When an isolated pair of neutral He and Sb atoms (lowest electronic state found, spin-unrestricted) is calculated with scalar-relativistic r2SCAN, the net number of unpaired spins at a separation of 2.4 Å is 3, the net number of unpaired spins at a separation of 2.6 Å is 3, the net number of unpaired spins at a separation of 2.8 Å is 3, the net number of unpaired spins at a separation of 3 Å is 3 and the net number of unpaired spins at a separation of 3.25 Å is 3.